Calculated properties

Crystal & Symmetry & System & Method & Result \\
\hline
CdCuAgSiTe₄ & I4̄ & temperature: 600, bands: hse06, carriers: electrons, doping: 19 & r2SCAN's bands fitted to HSE06's (with spin-orbit coupling) & Eg used (HSE06+SOC) 1.25 eV \\
(1 0 3) Co₂ScSi₂ surface & I4/mmm & NM calculation & r2SCAN & surface energy per unit area 2.06 J/m² \\